| Formula | Case | Theory | Remark | Result |
|---|---|---|---|---|
| the aqueous cleavage of the B-O bond of B(OH)F-OSi(OH)3 (a cluster model of borosilicate glass) by water (helped by H3PO4) | 3 further explicit waters, etchant at 1 mol/L, an alternative to the lowest path found, associative path | PBE0-D3(BJ)/SMD//B3LYP-D4 | this method missed its lab check | effective activation Gibbs energy at 25 °C (maximum rise above the lowest preceding minimum, reactants included) 56.1 kJ/mol |
| reaction Mo(CH2CHCH2)Cp(CO)2* + O* → Mo(cyclo[CCHCHCHCH])(CH2CHCH2)(CO)2* + OH* on Mo(111) | - | rev-vdW-DF2 | this method puts whole depositions too far uphill | ΔE of reaction with adsorbates at infinite separation -0.45 eV |